Simulation summary

formula & theory & remark & result \\
\hline
PFO adsorbed on Ru(0001) & RPBE//rev-vdW-DF2 & the same calculation in rev-vdW-DF2 missed its lab check & formation energy with H$_2$O(g), PH$_3$(g), HF(g) and H$_2$(g) as reference species -1.72 eV \\
appearance of H⁺ from gaseous GaH$_2$(NH$_2$) under electron impact (co-products: GaH(NH$_2$) + 2 e⁻) & B2GP-PLYP-D3(BJ)//ωB97X-D3(BJ) & not checked against measurements & thermodynamic threshold (T = 0 K) 16.99 eV \\